Simulation summary

We ran DFT-r2SCAN on IrCaGe (space group P2_1/c) and found that its average interband ε₂ between 800 and 2500 nm is 30.

When Rh3Ge2 (space group P-3m1) is calculated with DFT-r2SCAN, the average interband ε₂ between 800 and 2500 nm is 18.

We ran DFT-r2SCAN on Al2AuIr2CoTi2 (space group P-4m2) and found that its average interband ε₂ between 800 and 2500 nm is 21.

We ran DFT-r2SCAN on AlZnIr2Co2V2 (space group P-4m2) and found that its average interband ε₂ between 800 and 2500 nm is 27.

When Ga3InIr4La2 (space group P-4m2) is calculated with DFT-r2SCAN, the average interband ε₂ between 800 and 2500 nm is 31.

We ran DFT-r2SCAN on BiPt2Ca2 (space group C2/c) and found that its average interband ε₂ between 800 and 2500 nm is 20.

When Ga3Pt3Mg (space group R-3) is calculated with DFT-r2SCAN, the average interband ε₂ between 800 and 2500 nm is 34.

When Hf4C2AsP (space group P-6m2) is calculated with DFT-r2SCAN, the average interband ε₂ between 800 and 2500 nm is 8.4.

We ran DFT-r2SCAN on SnMg2LaGe (space group I4mm) and found that its average interband ε₂ between 800 and 2500 nm is 22.

We ran DFT-r2SCAN on ScRh6As4 (space group P-6m2) and found that its average interband ε₂ between 800 and 2500 nm is 26.

We ran DFT-r2SCAN on InY2La (space group P4/mmm) and found that its average interband ε₂ between 800 and 2500 nm is 27.

When Er5Ge3C (space group P6_3/mcm) is calculated with DFT-r2SCAN, the average interband ε₂ between 800 and 2500 nm is 21.